MgCdS2 [P3m1] (uniaxial strain ∥ [1-100]: -1%) was studied in BEEF-vdW, where its V/N equals 24.8 Å^3/atom. Within PET-OMAD-S (machine-learned potential), B5N2PAs2 [R3m] (remark: without LO-TO splitting) is found to have a highest optical phonon frequency at Γ of 1090 cm-1. SrZn [Cmcm] was studied in HSE06 hybrid DFT, where its density of states within about 0.2 eV of the Fermi energy equals 0.705 states/eV per atom and its Fermi velocity averaged over the Fermi surface equals 5.082 10⁵ m/s. Within PBEsol+U+SOC, SrEuAu2P2 [Imm2] is found to have a density of states within about 0.4 eV of the Fermi energy of 0.196 states/eV per atom, a maximum atom-resolved spin moment of 6.698 μB and a maximum absolute local orbital moment of 0.031 μB.